Al2TeS2 in Cc
functional: DFT-HSE06
theoretical min. direct gap: 2.26 eV

CaRu2As2 in I4/mmm
functional: r2SCAN+rVV10
average volume per atom: 18 A^3/atom

H–Si–NH–Si–Br dimer under +0.5% strain
functional: DFT-PBE
strain and crowding energy E_strain+crowding: 0.16 eV per dimer
ionisation energy I: 4.66 eV

BaCdO2 in Pnma
functional: DFT-HSE06
theoretical min. direct gap: 2.37 eV

CsBiCo2O6 in R-3
functional: DFT-r2SCAN
Wulff-shape surface energy Σγ_hkl A_hkl/ΣA_hkl: 0.57 J m⁻²
Wulff area fraction of the main facet family: 46 %
flatness of the Wulff polyhedron: 2.32
elongation ratio of the Wulff shape: 1
sphericity of the equilibrium crystal shape: 0.80
energy of formation for a particle 5 nanometres in size: -1.231 eV/atom

Ge/Si(001) system with 3 Ge added (geometry 611358)
functional: DFT-r2SCAN
ΔE vs. initial structure: 0.08 eV

Ba3RhO in Pnma
functional: r2SCAN+rVV10
net spin moment: 0.0 μB per atom

RhPdSi2 in P2_1/m
functional: DFT-r2SCAN
E_form: -0.7 eV/atom

K2Sn2O3 in I213, interstitial H
functional: the study of a defect (r2SCAN, against HSE06's band edges)
E_form (mid-gap Fermi level, growth conditions favoring the defect): 1.55 eV

Y2HgS4 in Fd-3m
functional: r2SCAN+rVV10
net spin moment: 0.0 μB per atom

Cd3S2F2 in P4_2/nmc
functional: r2SCAN+rVV10
net spin moment: 0.0 μB per atom

Th2Sn in P6_3/mmc, (0001)-oriented surface
functional: DFT-PBE
γ_surf: 1.2 J m⁻²